Computed values

We ran LAK on LaIr3B2 in P6/mmm (r2SCAN structure) and found that its product ρλ of resistivity and mean free path (constant mean free path, along a) is 24.6 ×10⁻¹⁶ Ω m², its product ρλ of resistivity and mean free path (constant mean free path, along c) is 13.6 ×10⁻¹⁶ Ω m² and its product ρλ of resistivity and mean free path (constant mean free path, from the conductivity's mean over directions) is 19.4 ×10⁻¹⁶ Ω m².